Crystal & Symmetry & Theory & Remark & Result \\
\hline
SrYAgSe3 & Cmcm & r2SCAN+rVV10 & - & harmonic mean of the directional hole effective masses 0.466 m0 \\
AsGa$_{6}$N$_{5}$ & P31m, trigonal & mBJ & - & harmonic mean of the directional hole effective masses 0.537 m0 \\
Be$_{3}$Hg$_{2}$Se$_{6}$Zn & P3m1, trigonal & r²SCAN & - & harmonic mean of the directional hole effective masses 0.280 m0 \\
AlAsGaSb & Cc, monoclinic & r²SCAN & - & harmonic mean of the directional hole effective masses 0.178 m0; largest normal-mode wavenumber at the simulation cell's Brillouin-zone center 346.4 1/cm; formation energy referenced to the I-42d phases of Al$_{2}$AsSb and Ga$_{2}$AsSb 3.914 meV per atom \\
ordered Ga$_{0.2}$Al$_{0.8}$As & I-4m2, tetragonal & TASK & - & harmonic mean of the directional hole effective masses 0.279 m0 \\
Al$_{2}$CO & I-42d, tetragonal & GGA-PBEsol & - & harmonic mean of the directional hole effective masses 1.274 m0; Voigt–Reuss–Hill shear modulus 77.97 GPa; isotropic Young's modulus in the Voigt–Reuss–Hill (VRH) scheme 201.2 GPa; C11 197.3 GPa; C12 148.3 GPa \\
Ge$_{2}$O$_{8}$SiSn & P-4, tetragonal & HSE & doubtful & harmonic mean of the directional hole effective masses 2.771 m0 \\
Mg$_{4}$S$_{4}$SeTeZn$_{2}$ & Cm, monoclinic & r²SCAN & - & harmonic mean of the directional hole effective masses 0.699 m0; largest normal-mode wavenumber at the simulation cell's Brillouin-zone center 351.7 1/cm; formation energy referenced to the Cmc21 phases of Mg$_{2}$ZnS$_{2}$Se and Mg$_{2}$ZnS$_{2}$Te 4.594 meV per atom \\
S$_{6}$Te$_{2}$Zr & C2/m, monoclinic & LDA & - & harmonic mean of the directional hole effective masses 0.333 m0 \\
CoH$_{6}$Lu & R-3m, rhombohedral & TPSS & doubtful: the cell may not be fully relaxed & harmonic mean of the directional hole effective masses 0.288 m0 \\
Ga$_{2}$N$_{6}$ScY$_{3}$ & P3m1, trigonal & r²SCAN & doubtful & harmonic mean of the directional hole effective masses 2.378 m0 \\
Bi$_{2}$ClInSeTe$_{3}$ & Cm, monoclinic & r²SCAN & doubtful & harmonic mean of the directional hole effective masses 0.432 m0 \\
As$_{3}$Rh$_{4}$SbSe$_{4}$ & R3, rhombohedral & r²SCAN & - & harmonic mean of the directional hole effective masses 0.361 m0; largest normal-mode wavenumber at the simulation cell's Brillouin-zone center 276.0 1/cm; formation energy referenced to the P213 phases of RhSbSe and RhAsSe 20.68 meV per atom \\
HfPt$_{2}$S$_{3}$Se$_{3}$ & P3m1, trigonal & r2SCAN+D3(BJ) & - & harmonic mean of the directional hole effective masses 0.354 m0 \\
Ba$_{2}$O$_{9}$SrW$_{2}$ & R-3m, rhombohedral & SOGGA11 & doubtful & harmonic mean of the directional hole effective masses 1.776 m0 \\
HgMgTe$_{4}$Zn$_{2}$ & P3m1, trigonal & GLLB-SC & - & harmonic mean of the directional hole effective masses 0.218 m0 \\
CaIn$_{2}$Te$_{4}$ & I4/m, tetragonal & WC & - & harmonic mean of the directional hole effective masses 0.315 m0 \\
AgCsS & P6$_{3}$/mmc, hexagonal & GGA-PBEsol & - & harmonic mean of the directional hole effective masses 0.181 m0; Voigt–Reuss–Hill shear modulus 19.53 GPa; isotropic Young's modulus in the Voigt–Reuss–Hill (VRH) scheme 49.75 GPa; C11 80.98 GPa; C12 36.92 GPa \\
Cu$_{2}$LaLuO$_{2}$Se$_{2}$ & P4mm, tetragonal & r2SCAN+D3(BJ)-ATM & - & harmonic mean of the directional hole effective masses 0.618 m0 \\
Cs$_{2}$PdS$_{2}$ & Immm, orthorhombic & GGA-PBEsol & - & harmonic mean of the directional hole effective masses 1.081 m0; Voigt–Reuss–Hill shear modulus 15.44 GPa; isotropic Young's modulus in the Voigt–Reuss–Hill (VRH) scheme 40.32 GPa; VRH Poisson's ratio 0.306; polycrystalline longitudinal elastic wave velocity v$_{l}$ 3.266 km/s \\
Cl$_{6}$Fr$_{2}$LiTl$_{3}$ & Amm2, orthorhombic & r2SCAN+rVV10 & - & harmonic mean of the directional hole effective masses 0.815 m0 \\
Al$_{2}$BGaSb$_{4}$ & Pm, monoclinic & r²SCAN & - & harmonic mean of the directional hole effective masses 0.138 m0; largest normal-mode wavenumber at the simulation cell's Brillouin-zone center 518.5 1/cm; formation energy referenced to the Pmm2 phases of GaAl$_{3}$Sb$_{4}$ and GaB$_{3}$Sb$_{4}$ 61.59 meV per atom \\
F$_{6}$MgRb$_{2}$Zn & Fm-3m, cubic & GGA-PBEsol & doubtful & harmonic mean of the directional hole effective masses 4.920 m0 \\
Bi$_{2}$AlScO$_{6}$ & Cm & r²SCAN & - & harmonic mean of the directional hole effective masses 3.036 m0; largest normal-mode wavenumber at the simulation cell's Brillouin-zone center 598.5 1/cm \\